Computed values

| formula | space group | functional | remark | ΔE_f [eV per atom] | observed |
|---|---|---|---|---|---|
| Ta-Mn-Nb-Ni compound Ta4Mn5NbNi2 | C2/m, no. 12 | PET-OMat-S (machine-learned potential) | - | -0.18 | - |
| Sc4GeS3 | I4/mmm, no. 139 | SevenNet-0 (machine-learned potential) | - | -1.64 | - |
| Y-Sc-In-Al compound YScInAl | F-43m, no. 216 | rev-vdW-DF2 | doubtful: it includes the strain energy of another functional's geometry | -0.45 | - |
| LiYS2 | I41/amd | DFT (LDA) | - | -2.02 | - |
| YSc2WHf3N8 | C2/m, no. 12 | vdW-DF-C09 | doubtful: it includes the strain energy of another functional's geometry | -1.99 | - |
| HfCoGe (hafnium cobalt germanide) | Pnma, no. 62 | DFT-PBEsol | - | -0.74 | - |
| AlB2-type titanium diboride | - | SevenNet-0 (machine-learned potential) | - | -1.10 | formation enthalpy = -323.8 kJ/mol (298 K) |
| Au-In-Bi compound Au3In2Bi2 | C2/m, no. 12 | DFT-PBEsol | - | -0.06 | - |
| Y-Co-Ag-Au compound Y8CoAgAu | Cm, no. 8 | DFT-r2SCAN | - | -0.25 | - |
| Zn3SeTe2 | P6_3mc, no. 186 | DFT-PBEsol | - | -0.46 | - |
| Ta-Au-Cu compound TaAu2Cu | P4/mmm, no. 123 | DFT-HSE06 | doubtful: it includes the strain energy of another functional's geometry | -0.05 | - |
| Ni-Pt-Ag-Cu compound NiPt2AgCu4 | Pmm2, no. 25 | DFT-PBEsol | - | -0.02 | - |